{"compound": "a shorted capacitor of polar (Pca21) Hf0.5Zr0.5O2 (001) between RhAl(110) electrodes", "system": "8 cation planes thick, ordered alloy, CsCl-type RhAl strained to fit the film, abrupt single-domain model, polarization counted from cubic fluorite", "method": "r2SCAN+rVV10", "remark": "this method missed its lab check; includes any change in the interface's bonding", "change in the electron barrier on polarization switching (pointing away from the electrode minus toward it) [eV]": -0.70, "effective screening length [Å]": -0.050}
{"compound": "short-circuited W(110)/Hf₀.₅Zr₀.₅O₂(001)/W(110) capacitor with a polar Pca2_1 film", "system": "8 cation planes thick, ordered alloy, bcc W strained to fit the film, abrupt single-domain model, polarization counted from cubic fluorite, with V in place of all the outermost cations and 1/2 O added for each outermost cation at its top interface, at the bottom electrode", "method": "PBEsol with a finer k-mesh on r2SCAN+rVV10 geometries", "remark": "the same calculation in r2SCAN+rVV10 missed its lab check; sensitive to spin; includes any change in the interface's bonding", "change in the electron barrier on polarization switching (pointing away from the electrode minus toward it) [eV]": -0.39}
{"compound": "a shorted capacitor of polar (Pca21) HfO2 (001) between Mo(110) electrodes", "system": "8 cation planes thick, bcc Mo strained to fit the film, abrupt single-domain model, polarization counted from cubic fluorite, with 1/2 N added for each outermost cation at its top interface, at the top electrode", "method": "r2SCAN+rVV10", "remark": "this method missed its lab check; includes any change in the interface's bonding", "change in the electron barrier on polarization switching (pointing away from the electrode minus toward it) [eV]": 0.09, "effective screening length [Å]": 0.007}
{"compound": "short-circuited metal-insulator-metal stack (metal: Pt(111), insulator: wurtzite Al₀.₆₇Sc₀.₃₃N(0001))", "system": "8 cation planes thick, ordered alloy with zigzag chains of the rarer cation, fcc Pt strained to fit the film, abrupt single-domain model, with Ta in place of the metal of the electrode's first plane at its top interface, at the bottom electrode", "method": "LDA on r2SCAN+rVV10 geometries", "remark": "the same calculation in r2SCAN+rVV10 missed its lab check; an electrode reconstructed; includes any change in the interface's bonding", "change in the electron barrier on polarization switching (pointing away from the electrode minus toward it) [eV]": -0.36}